Computed values

revPBE+D3(BJ) run on trigonal Mg₂ZnO₃ (P3̄m1), +1% uniaxial strain along [0001] finished: theoretical band gap Eg = 3.2 eV